Compound	System	Method	Harmonic wavenumber [cm-1]	Harmonic wavenumber (D in place of the defect's H) [cm-1]
aluminium nitride (AlN)	Hf–H defect pair (Hf_Al–H_i), charge -1, C1 symmetry, local vibrational mode: the 2nd highest of 3	r2SCAN meta-GGA	1503	1085